Simulation summary

According to HSE06, wurtzite Al0.67Sc0.33N co-doped with Mg (8.33% of cation sites) and Si (8.33% of cation sites) (σ = 0, monodomain, single SQS configuration, Al24Sc16Si4Mg4N48) (remark: not checked against measurements) has an elastic modulus C11 of 300 GPa, an elastic modulus C12 of 143 GPa, an elastic modulus C13 of 130 GPa, an elastic modulus C33 of 192 GPa and an elastic modulus C44 of 100 GPa.